Computed values

- ZrO2, o-phase, Pbca, antipolar, in-plane lattice fixed to the polar phase's (001) plane at +2% biaxial strain, most stable orientation of this phase: HSE06 on r²SCAN+rVV10 geometries (remark: not checked against measurements) highest filled level relative to the polar Pca21 film's (aligned at the anions) -0.13 eV, lowest empty level relative to the polar Pca21 film's (aligned at the anions) -0.30 eV
- Y-doped monoclinic ZrO2 (P21/c) with Y on 6.25% of cation sites and charge-compensating vacancies on 1.56% of O sites, in-plane cell vectors of the polar phase's (001) plane scaled by -3% biaxial strain, own orientation of lowest energy, one special quasi-random Zr30Y2O63 cell: HSE06 on r²SCAN+rVV10 geometries (remark: not checked against measurements) highest filled level relative to the polar Pca21 film's (aligned at the anions) -0.13 eV, lowest empty level relative to the polar Pca21 film's (aligned at the anions) 0.16 eV
- (Y, Ta):ZrO2, antipolar orthorhombic Pbca, Y/(all cations) = 6.25%, Ta/(all cations) = 6.25%, in-plane cell vectors of the polar phase's (001) plane scaled by +2% biaxial strain, own orientation of lowest energy, one special quasi-random Zr28Y2Ta2O64 cell: HSE06 on r²SCAN+rVV10 geometries (remark: not checked against measurements) highest filled level relative to the polar Pca21 film's (aligned at the anions) -0.08 eV, lowest empty level relative to the polar Pca21 film's (aligned at the anions) -0.23 eV
- ZrO2 (polar orthorhombic Pca2₁) doped with Ba on 3.12% of the cation sublattice and charge-balanced by vacancies on 1.56% of O sites, in-plane cell vectors of the polar phase's (001) plane scaled by +1% biaxial strain, own orientation of lowest energy, one special quasi-random Zr31BaO63 cell: HSE06 on r²SCAN+rVV10 geometries (remark: not checked against measurements) highest filled level relative to the polar Pca21 film's (aligned at the anions) -0.01 eV, lowest empty level relative to the polar Pca21 film's (aligned at the anions) 0.06 eV
- Hf0.5Zr0.5O2 (Pca2₁) doped with Ge at 6.25% of the cation sublattice, in-plane cell vectors of the polar phase's (111) plane scaled by -2% biaxial strain, own orientation of lowest energy, one special quasi-random Hf15Zr15Ge2O64 cell: HSE06 on r²SCAN+rVV10 geometries (remark: not checked against measurements) highest filled level relative to the polar Pca21 film's (aligned at the anions) 0.00 eV, lowest empty level relative to the polar Pca21 film's (aligned at the anions) 0.00 eV
- Gd-doped monoclinic ZrO2 (P21/c) with Gd on 6.25% of cation sites and charge-compensating vacancies on 1.56% of O sites, in-plane cell vectors of the polar phase's (001) plane scaled by -1% biaxial strain, own orientation of lowest energy, one special quasi-random Zr30Gd2O63 cell: HSE06 on r²SCAN+rVV10 geometries (remark: not checked against measurements; 4f levels left out) highest filled level relative to the polar Pca21 film's (aligned at the anions) -0.11 eV, lowest empty level relative to the polar Pca21 film's (aligned at the anions) 0.05 eV
- m-phase Hf0.5Zr0.5O2 (P21/c) with a titanium content of 6.25% of all cations, in-plane cell vectors of the polar phase's (111) plane scaled by -1% biaxial strain, own orientation of lowest energy, one special quasi-random Hf15Zr15Ti2O64 cell: HSE06 on r²SCAN+rVV10 geometries (remark: not checked against measurements; the monoclinic phase is strongly distorted) highest filled level relative to the polar Pca21 film's (aligned at the anions) -0.17 eV, lowest empty level relative to the polar Pca21 film's (aligned at the anions) 0.13 eV
- Hf0.5Zr0.5O2 + 6.25 at.% Ce (cation basis), orthorhombic Pbca, antipolar, in-plane cell vectors of the polar phase's (111) plane scaled by -3% biaxial strain, own orientation of lowest energy, one special quasi-random Hf15Zr15Ce2O64 cell: HSE06 on r²SCAN+rVV10 geometries (remark: not checked against measurements) highest filled level relative to the polar Pca21 film's (aligned at the anions) -0.12 eV, lowest empty level relative to the polar Pca21 film's (aligned at the anions) 0.07 eV